DFT results

Compound; Space group; Theory; Remark; Result
K2NaSbF6; P21/c; r²SCAN; -; "magnitude of the Na quadrupole coupling constant 0.346 MHz; max. NQR freq. (Na) 0.176 MHz; Sb-site Vzz 0.96 ×10²¹ V/m²; ηQ(Sb) 0.79; magnitude of the Sb quadrupole coupling constant 12.7 MHz; max. NQR freq. (Sb) 3.47 MHz"
C2H9N5O7; P-1; r²SCAN+rVV10; -; "DOS effective mass md* of the conduction band 14 m_e; CB effective density of states at 300 K 1.4e+21 cm^-3; energy separation between the two lowest conduction bands 0.01 eV; effective mass (holes) 2.7 m_e; m*_DOS,h 3.2 m_e; effective density of states in the valence band at 300 K 1.5e+20 cm^-3"
calcium zinc antimonide (Ca5Zn2Sb); I4/mcm; r²SCAN; -; "C11 54.3 GPa; C12 19.9 GPa; C13 29.3 GPa; C33 35.8 GPa; C44 27.0 GPa; C66 15.7 GPa"
cerium protactinium oxide (CePaO4); I4_1/amd; r²SCAN; -; "Drude plasma energy ħΩ_p 0.44 eV; r.m.s. Fermi speed 0.70 ×10⁵ m/s; product of electrical resistivity ρ and carrier mean free path λ 213 ×10⁻¹⁶ Ω m²; minimum unscreened plasma frequency 0.39 eV; largest principal plasma frequency 0.52 eV; ρλ product along the best axis 167 ×10⁻¹⁶ Ω m²"
Ba-Ca-Au compound Ba12CaAu6; Im-3; r²SCAN; -; volume per atom 45.9 Å³/atom
C6H16Br6N4O4Re; P-1; r²SCAN+rVV10; -; "mean Bader atomic volume of nitrogen 13.7 Å3; mean Bader atomic volume of hydrogen 3.0 Å3; mean Bader atomic volume of rhenium 14.9 Å3; mean Bader atomic volume of carbon 9.7 Å3; mean Bader atomic volume of oxygen 18.5 Å3; mean Bader atomic volume of bromine 35.3 Å3"
yttrium scandium carbide (Y3ScC2); C2/m; r²SCAN+rVV10; metallic, and in good metals electrons carry most of the heat; "ratio of bulk modulus to shear modulus 1.99; longitudinal sound velocity vL 5.15 km/s; transverse sound velocity 2.83 km/s; average speed of sound 3.15 km/s; Debye temperature θD 336 K; κL,min 0.77 W/m·K"
MgHfPd2; Fm-3m; r²SCAN; metallic, and in good metals electrons carry most of the heat; "ratio of bulk modulus to shear modulus 3.11; longitudinal sound velocity vL 4.44 km/s; transverse sound velocity 2.11 km/s; average speed of sound 2.37 km/s; Debye temperature θD 275 K; κL,min 0.73 W/m·K"
rubidium thallium mercury bromide (RbTlHgBr4); P2_1/m; r²SCAN+rVV10; -; "calculated lowest direct bandgap 2.91 eV; calculated band gap including spin-orbit coupling 2.79 eV"
strontium copper tungsten oxide (Sr2CuWO6); I4/mmm; r²SCAN+U; -; size of the spin moment per copper atom with spin-orbit interaction included 0.74 μ_B
calcium gallium germanide (Ca2Ga7Ge); P-4m2; r²SCAN; -; "average net Bader charge per Ca atom 1.42 e; average net Bader charge per Ga atom -0.33 e; average net Bader charge per Ge atom -0.55 e"
C4H10Cl2N2NiO2; P2_1/c; r²SCAN+rVV10; -; "average net Bader charge per N atom -1.37 e; average net Bader charge per H atom 0.32 e; average net Bader charge per Ni atom 1.33 e; average net Bader charge per C atom 0.52 e; average net Bader charge per O atom -1.22 e; average net Bader charge per Cl atom -0.70 e"
Ba-Pt-Zn-In compound BaPtZnIn; R3m; r²SCAN; -; volume per atom 26.6 Å³/atom
Sr4N2BrCl; P2/m; r²SCAN; -; "Br-site Vzz 5.01 ×10²¹ V/m²; ηQ(Br) 0.13; magnitude of the Br quadrupole coupling constant 37.4 MHz; max. NQR freq. (Br) 18.7 MHz; Cl-site Vzz 2.63 ×10²¹ V/m²; ηQ(Cl) 0.11"
niobium iron phosphide (NbFeP2); Pnma; r²SCAN; -; "saturation magnetisation μ_0M_s 0.38 T; DOS spin polarization at EF -37 %"
Ni-Pt compound NiPt; Pmma; r²SCAN; metallic, and in good metals electrons carry most of the heat; "κe at 300 K (Wiedemann–Franz, PBEsol) 100 W/m·K; ratio of bulk modulus to shear modulus 3.94; longitudinal sound velocity vL 4.29 km/s; transverse sound velocity 1.87 km/s; average speed of sound 2.11 km/s; Debye temperature θD 266 K; κL,min 0.80 W/m·K"
La-Ir-Ag compound La6Ir4Ag; Cmcm; r²SCAN; -; "mean Bader atomic volume of lanthanum 24.3 Å3; mean Bader atomic volume of iridium 32.2 Å3; mean Bader atomic volume of silver 37.8 Å3"
potassium strontium neptunium bromide (KSrNpBr6); P-31c; r²SCAN+rVV10; -; size of the spin moment per neptunium atom with spin-orbit interaction included 3.63 μ_B
barium yttrium molybdenum oxide (BaY2Mo4O16); C2/c; r²SCAN; -; "Ba-site Vzz -14.8 ×10²¹ V/m²; ηQ(Ba) 0.58; magnitude of the Ba quadrupole coupling constant 84.3 MHz; max. NQR freq. (Ba) 44.4 MHz; Y-site Vzz -2.65 ×10²¹ V/m²; ηQ(Y) 0.62"
AuSn2GeTe4; P2/m; r²SCAN+rVV10; -; Te 5p contribution to N(EF) in states per eV per Te atom 0.28
Ba-Au-Zn-Sn compound Ba2Au3ZnSn4; P-4m2; r²SCAN; -; "optical absorption per unit volume of a small spherical particle in water between 400 and 700 nm 18 μm²/μm³; optical absorption per unit volume of a small spherical particle in water between 700 and 1350 nm 7.5 μm²/μm³"
Rb2MnInI6; P-1; HSE06; -; "maximum absolute local magnetic moment on Mn (atomic-sphere integration) 4.55 μ_B; maximum absolute local magnetic moment on In (atomic-sphere integration) 0.16 μ_B"
strontium copper fluoride (SrCu2F8); I-4; r²SCAN; -; formation energy -2.31 eV per atom
copper tin oxide (Cu2SnO3); Imm2; r²SCAN; -; "occupation n_3d per Cu atom 9.7; normalized first moment of the occupied Cu 3d projected density of states about EF -1.55 eV; occupation n_5s per Sn atom 0.8; normalized first moment of the occupied Sn 5s projected density of states about EF -8.17 eV; occupation n_5p per Sn atom 1.0; normalized first moment of the occupied Sn 5p projected density of states about EF -6.28 eV"
Y-Ag-Ga compound YAg2Ga; P6_3/mmc; r²SCAN; -; "Ag–Ga nearest-neighbor distance 2.74 Å; Y–Ag nearest-neighbor distance 3.02 Å"
C11H12ClNO3; P-1; r²SCAN+rVV10 shifted to the HSE06 gap; -; "refractive index extrapolated to infinite wavelength 1.75; ε_inf 3.07; refractive index at 589 nm 1.80; static electronic birefringence 0.293; birefringence at 589 nm 0.362; νd 17"
FeSeS; P2/m; r²SCAN; -; "C44 88.2 GPa; C55 118 GPa; C66 122 GPa; C15 13.6 GPa; C25 0.1 GPa; C35 -5.4 GPa"
rubidium indium aluminum chloride (RbInAl2Cl8); R-3; HSE06; -; calculated VBM–CBM gap 5.10 eV
HgPuI3; P-1; r²SCAN+rVV10; -; a-axis electron effective mass 8.2 m_e
Sc-Cu-Zn compound Sc5CuZn4; P4/mmm; r²SCAN; -; average interband contribution to Im(ε) in the 800–2500 nm range 11
C12H14Cl2N2O2; C2/c; r²SCAN+rVV10; -; "magnitude of the N quadrupole coupling constant 3.27 MHz; max. NQR freq. (N) 2.80 MHz; Cl-site Vzz 36.3 ×10²¹ V/m²; ηQ(Cl) 0.02; magnitude of the Cl quadrupole coupling constant 71.7 MHz; max. NQR freq. (Cl) 35.9 MHz"
Sc6Mn2Zn; Immm; r²SCAN; -; "ρλ figure of merit along the worst transport axis 41.4 ×10⁻¹⁶ Ω m²; charge-current spin polarization Pj 36 %"